Simulation summary

Calculations on a (001) slab of TiVSi$_4$ (titanium vanadium silicide) (space group P2/c, #13) (d$_{slab}$ = 8.1 Å) with revPBE (remark: doubtful: it includes the strain energy of another functional's geometry) yield a surface energy of 2.26 J/m2.
Calculations on a (100) slab of SrCaTi$_2$O$_6$ (strontium calcium titanium oxide) (space group I$\bar{4}$2m, #121) (d$_{slab}$ = 8.1 Å) with r2SCAN yield a surface energy of 1.17 J/m2.
With r2SCAN, we obtain for an intermetallic Zr$_2$Ni(101) slab (space group I4/mcm, #140) (d$_{slab}$ = 10.0 Å) (remark: doubtful: it includes the strain energy of another functional's geometry) a surface energy of 1.85 J/m2.
With PBE, we obtain for ordered In0.25Ga0.25Al0.5P (11-20) (space group R3m) (5.9 Å thick) (remark: doubtful: it includes the strain energy of another functional's geometry) a surface energy of 0.79 J/m2.